[WC] zinc-blende SiGe: cell volume per atom = 21 Å³ per atom
[PBE] GaAlNAs (No. 25): formation enthalpy = -0.3 eV per atom